r²SCAN + Boltzmann transport with a constant mean free path predicts that cubic perovskite SrNbO3 (crystal structure from r2SCAN) (remark: not checked against measurements) has a transverse ordinary magnetoresistance Δρ/ρ0 (three-axis mean, B × mean free path = 100 T·nm) of 0.40 %, a transverse ordinary magnetoresistance Δρ/ρ0 (three-axis mean, B × mean free path = 1000 T·nm) of 13 %, an orbital magnetoresistance with field parallel to current (average of three axes, B times mean free path = 100 T nm) of 0.16 % and an orbital magnetoresistance with field parallel to current (average of three axes, B times mean free path = 1000 T nm) of 2.1 %.
LAK + Boltzmann transport with a constant mean free path gives MoZn7 (Fm-3m) (r2SCAN structure) (remark: not checked against measurements) a transverse ordinary magnetoresistance Δρ/ρ0 (three-axis mean, B × mean free path = 100 T·nm) of 1.2 %, a transverse ordinary magnetoresistance Δρ/ρ0 (three-axis mean, B × mean free path = 1000 T·nm) of 38 %, an orbital magnetoresistance with field parallel to current (average of three axes, B times mean free path = 100 T nm) of 0.35 % and an orbital magnetoresistance with field parallel to current (average of three axes, B times mean free path = 1000 T nm) of 7.4 %.
r²SCAN + Boltzmann transport with a constant mean free path gives orthorhombic ScCuSi (Pnma) (structure optimized with r2SCAN, axes chosen so that c > a > b) (remark: not checked against measurements) a transverse ordinary magnetoresistance Δρ/ρ0 (three-axis mean, B × mean free path = 100 T·nm) of 2.6 %, a transverse ordinary magnetoresistance Δρ/ρ0 (three-axis mean, B × mean free path = 1000 T·nm) of 59 %, an orbital magnetoresistance with field parallel to current (average of three axes, B times mean free path = 100 T nm) of 0.76 % and an orbital magnetoresistance with field parallel to current (average of three axes, B times mean free path = 1000 T nm) of 10 %.
r²SCAN + SOC + Boltzmann transport with a constant mean free path predicts that tetragonal MgPt5P (P4/mmm) (crystal structure from r2SCAN) (remark: not checked against measurements) has a transverse ordinary magnetoresistance Δρ/ρ0 (three-axis mean, B × mean free path = 100 T·nm) of 0.96 %, a transverse ordinary magnetoresistance Δρ/ρ0 (three-axis mean, B × mean free path = 1000 T·nm) of 28 %, an orbital magnetoresistance with field parallel to current (average of three axes, B times mean free path = 100 T nm) of 0.26 % and an orbital magnetoresistance with field parallel to current (average of three axes, B times mean free path = 1000 T nm) of 10 %.
HSE06 + Boltzmann transport with a constant mean free path gives orthorhombic Sc3Ni4Ge4 (Immm) (relaxed using the r2SCAN functional, a the shortest axis and c the longest) (remark: not checked against measurements) a transverse ordinary magnetoresistance Δρ/ρ0 (three-axis mean, B × mean free path = 100 T·nm) of 3.1 %, a transverse ordinary magnetoresistance Δρ/ρ0 (three-axis mean, B × mean free path = 1000 T·nm) of 62 %, an orbital magnetoresistance with field parallel to current (average of three axes, B times mean free path = 100 T nm) of 1.5 % and an orbital magnetoresistance with field parallel to current (average of three axes, B times mean free path = 1000 T nm) of 27 %.
PBEsol + Boltzmann transport with a constant mean free path predicts that orthorhombic CaAuIn (Pnma) (structure optimized with r2SCAN, axes chosen so that c > a > b) (remark: not checked against measurements) has a transverse ordinary magnetoresistance Δρ/ρ0 (three-axis mean, B × mean free path = 100 T·nm) of 2.7 %, a transverse ordinary magnetoresistance Δρ/ρ0 (three-axis mean, B × mean free path = 1000 T·nm) of 56 %, an orbital magnetoresistance with field parallel to current (average of three axes, B times mean free path = 100 T nm) of 1.2 % and an orbital magnetoresistance with field parallel to current (average of three axes, B times mean free path = 1000 T nm) of 20 %.
LAK + Boltzmann transport with a constant mean free path predicts that D022-TiGa3 (crystal structure from r2SCAN) (remark: not checked against measurements) has a transverse ordinary magnetoresistance Δρ/ρ0 (three-axis mean, B × mean free path = 100 T·nm) of 0.51 %, a transverse ordinary magnetoresistance Δρ/ρ0 (three-axis mean, B × mean free path = 1000 T·nm) of 22 %, an orbital magnetoresistance with field parallel to current (average of three axes, B times mean free path = 100 T nm) of 0.22 % and an orbital magnetoresistance with field parallel to current (average of three axes, B times mean free path = 1000 T nm) of 8.9 %.
HSE06 + Boltzmann transport with a constant mean free path predicts that orthorhombic Sc5Re2C7 (Cmmm) (structure optimized with r2SCAN, axes chosen so that b > a > c) (remark: not checked against measurements) has a transverse ordinary magnetoresistance Δρ/ρ0 (three-axis mean, B × mean free path = 100 T·nm) of 1.7 %, a transverse ordinary magnetoresistance Δρ/ρ0 (three-axis mean, B × mean free path = 1000 T·nm) of 52 %, an orbital magnetoresistance with field parallel to current (average of three axes, B times mean free path = 100 T nm) of 0.85 % and an orbital magnetoresistance with field parallel to current (average of three axes, B times mean free path = 1000 T nm) of 20 %.
r²SCAN + Boltzmann transport with a constant mean free path gives A15 Mo3Ga (Pm-3n) (crystal structure from r2SCAN) (remark: not checked against measurements) a transverse ordinary magnetoresistance Δρ/ρ0 (three-axis mean, B × mean free path = 100 T·nm) of 1.5 %, a transverse ordinary magnetoresistance Δρ/ρ0 (three-axis mean, B × mean free path = 1000 T·nm) of 33 %, an orbital magnetoresistance with field parallel to current (average of three axes, B times mean free path = 100 T nm) of 0.24 % and an orbital magnetoresistance with field parallel to current (average of three axes, B times mean free path = 1000 T nm) of 2.9 %.
LAK + Boltzmann transport with a constant mean free path predicts that Mg2Ir5AlB2 (P4/mbm) (r2SCAN structure) (remark: not checked against measurements) has a transverse ordinary magnetoresistance Δρ/ρ0 (three-axis mean, B × mean free path = 100 T·nm) of 5.0 %, a transverse ordinary magnetoresistance Δρ/ρ0 (three-axis mean, B × mean free path = 1000 T·nm) of 100 %, an orbital magnetoresistance with field parallel to current (average of three axes, B times mean free path = 100 T nm) of 2.8 % and an orbital magnetoresistance with field parallel to current (average of three axes, B times mean free path = 1000 T nm) of 49 %.
HSE06 + Boltzmann transport with a constant mean free path gives Heusler Ni2ZrSn (crystal structure from r2SCAN) (remark: not checked against measurements) a transverse ordinary magnetoresistance Δρ/ρ0 (three-axis mean, B × mean free path = 100 T·nm) of 0.70 %, a transverse ordinary magnetoresistance Δρ/ρ0 (three-axis mean, B × mean free path = 1000 T·nm) of 44 %, an orbital magnetoresistance with field parallel to current (average of three axes, B times mean free path = 100 T nm) of 0.14 % and an orbital magnetoresistance with field parallel to current (average of three axes, B times mean free path = 1000 T nm) of 2.1 %.
LAK + Boltzmann transport with a constant mean free path predicts that L21 Cu2ZrAl (crystal structure from r2SCAN) (remark: not checked against measurements) has a transverse ordinary magnetoresistance Δρ/ρ0 (three-axis mean, B × mean free path = 100 T·nm) of 0.18 %, a transverse ordinary magnetoresistance Δρ/ρ0 (three-axis mean, B × mean free path = 1000 T·nm) of 11 %, an orbital magnetoresistance with field parallel to current (average of three axes, B times mean free path = 100 T nm) of 0.26 % and an orbital magnetoresistance with field parallel to current (average of three axes, B times mean free path = 1000 T nm) of 14 %.